First-principles data

We ran HSE06 on a S dopant on a N site adjacent to a Ga monovacancy in GaN (gallium(III) nitride) (charge -1, spin 1/2, about C1 symmetry, nucleus: Ga with 4 N at 1.94 to 1.95 Å, 4.73 Å from the atom with the most spin) (remark: the isotropic part lacks core polarization) and found that its ⁶⁹Ga isotropic hyperfine coupling is 5.64 MHz and its ⁶⁹Ga anisotropic hyperfine parameter b (A∥ = a + 2b) is 1.98 MHz.

We ran DD-PBE0 on HSE06 geometries on S on O's site next to a vacancy of Ga in β-Ga2O3 in C2/m (charge 0, spin 1/2, on the Ga site with 4 O at a mean 1.84 Å and the O site with 3 Ga at a mean 1.87 Å, about C1 symmetry, nucleus: Ga with 6 O at 1.93 to 2.05 Å, 3.08 Å from the atom with the most spin) (remark: a lower, rearranged state exists; the isotropic part lacks core polarization) and found that its ⁶⁹Ga isotropic hyperfine coupling is 36.5 MHz and its ⁶⁹Ga anisotropic hyperfine parameter b (A∥ = a + 2b) is 2.26 MHz.